When CdSe4Zn3 (space group Pmn2_1) (temperature: 600, bands: hse06, carriers: holes, doping: 19) is calculated with perturbation theory (r2SCAN), the electronic contribution to the dielectric constant as entered in AMSET is 6.3.

We ran perturbation theory (r2SCAN+U) on CuO2Rb (space group Cmcm) and found that its electronic contribution to the dielectric constant as entered in AMSET is 3.6.